{"formula": "Sn3C2Ge", "sg": "I-4m2", "case": "+1.5% uniaxial strain along [110]", "xc": "r2SCAN+D3(BJ)", "theoretical bandgap energy [eV]": 0.00}
{"formula": "Ba2HfZrO6", "sg": "Fm-3m", "case": "at 3 GPa", "xc": "HSE06@PBE", "theoretical bandgap energy [eV]": 5.22}
{"formula": "CaBrCl", "sg": "P2/m", "case": "+1.2% biaxial strain in the (001) plane", "xc": "PBE+D3(BJ)", "theoretical bandgap energy [eV]": 4.70}
{"formula": "AuInSn", "sg": "Cm", "case": "+1% biaxial strain in the (001) plane", "xc": "PW91", "theoretical bandgap energy [eV]": 0.00}